Computed values

- wolframite-type InNbO<sub>4</sub>: HSE06 hybrid DFT mean electron mass 1.04 electron masses
- r-BN, +1.5% shear, axes [1-100] and [11-20]: vdW-DF-C09 mean electron mass 0.50 electron masses
- C4H8N2O2Se [P-1], +1% biaxial strain in the (010) plane, other dimensions held: HSE06+D3 (remark: doubtful: the cell may not be fully relaxed) mean electron mass 3.26 electron masses
- HAlSeO<sub>5</sub> [No. 15]: r2SCAN meta-GGA mean electron mass 0.56 electron masses
- Ba<sub>5</sub>SrTi<sub>4</sub>O<sub>14</sub> [No. 38]: r2SCAN meta-GGA mean electron mass 0.68 electron masses
- Ba2BiSb3Se8 [Cm]: r²SCAN+D3(BJ) mean electron mass 0.22 electron masses
- Ti<sub>2</sub>Si<sub>5</sub>C<sub>7</sub> [No. 160], (0001) in-plane biaxial strain of -2.25%, no out-of-plane cell relaxation: r2SCAN meta-GGA mean electron mass 0.53 electron masses
- PbCd<sub>3</sub>SSe<sub>3</sub> [No. 156]: r2SCAN meta-GGA mean electron mass 0.26 electron masses
- C<sub>14</sub>H<sub>24</sub>Sn<sub>2</sub> [No. 12]: HSE06+D3 (remark: doubtful: two programs disagree under rVV10) mean electron mass 2.38 electron masses
- rock salt BaO, +1.5% shear, axes [001] and [110]: DFT-LDA (remark: doubtful) mean electron mass 0.46 electron masses [measured: unstrained BaO (phase not stated): electron mass = 0.86 m_e (500 to 700 K, polaron, Hall mobility)]
- Ba<sub>2</sub>CdO<sub>3</sub> [No. 139], lattice parameters set to Sr<sub>2</sub>CdO<sub>3</sub> values: r2SCAN meta-GGA (remark: doubtful) mean electron mass 0.60 electron masses
- SiO<sub>2</sub> [No. 182], -2.4% strain applied along the [11-20] axis: r2SCAN meta-GGA mean electron mass 0.56 electron masses [measured: SiO2 (amorphous): electron mass = 0.5 m_e (film, tunnelling effective mass, thermally grown thin oxide, Fowler-Nordheim tunnelling)]
- Na2TlPSe4 [I-42m]: optPBE-vdW mean electron mass 3.51 electron masses
- KO [No. 64], +1.5% strain applied along the [100] axis: r2SCAN meta-GGA mean electron mass 1.01 electron masses
- C<sub>26</sub>H<sub>26</sub>Br<sub>2</sub>N<sub>2</sub>O<sub>3</sub> [No. 2]: r²SCAN+D3(BJ) (remark: doubtful) mean electron mass 4.98 electron masses
- HgPb<sub>4</sub>S<sub>5</sub> [No. 166]: TASK mean electron mass 0.44 electron masses